First-principles data

Experimentally, OsSe2 (Pa-3) has a formation enthalpy of -28.7 kcal/mol (298 K). Within r2SCAN+rVV10, pyrite-type OsSe2 is found to have an energy of formation of -0.29 eV/atom.